DFT results

When Ge solute atom at the [0001]-tilt Σ7 (21-30) symmetric GB in hexagonal close-packed Ru (A = 0.61 nm² per solute) is calculated with DFT (r2SCAN) (remark: not checked against measurements; the host has moments that may be an artifact), the energy change on moving the solute from a substitutional site in bulk Ru to its most stable site on either fracture surface is -2.40 eV.